Simulation summary

Formula & Symmetry & Case & Functional & Remark & Formation energy for E_F in the middle of the band gap [eV] & Preferred defect charge q with the electron chemical potential at mid-gap [e] \\
\hline
inverse spinel SnZn2O4 & No. 91 & cobalt incorporated on the tin sublattice (CoSn), μ_i = μ_i(pure element) for every species & rev-vdW-DF2 with HSE06 band edges & not checked against measurements & 2.38 & 0.00 \\